1. TiAl (P-6m2), +2% biaxial strain in the (0001) plane, other dimensions held: EAM (force field) (remark: without LO-TO splitting) top optical phonon 387 cm-1
2. ordered In0.5Ga0.5Sb (P3m1, #156): PET-OMAD-S (machine-learned potential) energy of formation -0.08 eV/atom
3. K2NiP2O7 (P21212): PBE+U net moment 0.00 μB/atom
4. Ga2S3 (P-3m1): PET-OMat-S+D3(BJ) (machine-learned potential) shear modulus (Hill average) 32.33 GPa, Young's modulus (Hill average) 80.89 GPa, elastic constant C11 153.4 GPa, elastic constant C12 50.60 GPa, elastic constant C13 21.17 GPa, elastic constant C33 59.00 GPa